Simulation summary

orthorhombic hafnium platinum oxide (HfPtO4) (Cmmm, orthorhombic) by DD-RSH-CAM -> calculated smallest direct gap 2.942 eV
cubic Hf1 K1 O6 Sc1 Ti1 (F-43m, cubic) by GW (G0W0@PBE) -> calculated smallest direct gap 2.374 eV
trigonal Ge1 O6 Pb1 Se1 (P312, trigonal), +1.5% uniaxial strain along [0001], other dimensions held by N12 -> calculated smallest direct gap 2.329 eV
tetragonal Cs4 Cu1 K1 O2 Te1 (P4/mmm, tetragonal), on the lattice of Cs4KCuO2Se by GW (G0W0@r²SCAN) -> calculated smallest direct gap 1.850 eV
monoclinic Al8 As1 N4 P3 (Cm, monoclinic) by OFR2 (remark: doubtful: the gap is so narrow that the bands may be crossed or inverted) -> calculated smallest direct gap 0.089 eV
In6TeSe2S3 (P3m1), -1% uniaxial strain along [11-20] by r²SCAN+D3(BJ) -> calculated smallest direct gap 0.318 eV
hexagonal B1 Mg2 N3 Zn1 (P63/mmc, hexagonal), -0.75% biaxial strain in the (0001) plane by HSE06 -> calculated smallest direct gap 2.136 eV, hole mass (harmonic mean over directions) 0.512 m_e, energy relative to the unstrained cell 1.071 meV/atom, mean in-plane stress, positive in tension -1.980 GPa
trigonal Al4 As1 Ga2 P5 (P3m1, trigonal), -1.5% biaxial strain in the (0001) plane by DD-RSH-CAM -> calculated smallest direct gap 2.820 eV, median energy of the optical transitions 5.688 eV
trigonal Hg4 S3 Te3 Zn2 (P3m1, trigonal), at 4.5 GPa by B3LYP -> calculated smallest direct gap 0.597 eV
C8H9NSe (P-1) by HSE06+D3(BJ) (remark: doubtful: the cell isn't fully relaxed) -> calculated smallest direct gap 3.049 eV
IBr3 (P-1) by r²SCANh -> calculated smallest direct gap 2.199 eV
orthorhombic Ge1 Pb1 Se4 Sr1 (Ama2, orthorhombic), +2.4% shear strain between [100] and [010] by HSE06 -> calculated smallest direct gap 2.345 eV, median energy of the optical transitions 5.043 eV